RhBi4 [P4/nbm] | r2SCAN+rVV10 | avg. Im ε_inter for λ from 800 to 2500 nm 47